{"formula": "gas-phase reaction Ni(CH2CHCH2)Cp → NiHCp + CH2CCH2", "xc": "RPBE//PBE0-D3(BJ)", "remark": "the same calculation in ωB97M-V missed its lab check on main-group barriers; the saddle lies below the separated products; a bond opens before this saddle, over an unknown barrier; the products need a change of spin", "activation enthalpy ΔH‡ at 298 K, one step [kJ/mol]": 121.5}
{"formula": "gas-phase reaction SnH3(NEtMe) → SnH2 + HNEtMe", "xc": "CCSD(T)//PBE0-D3(BJ)", "remark": "not checked against measurements", "ΔH‡_298K for a single step [kJ/mol]": 179.3}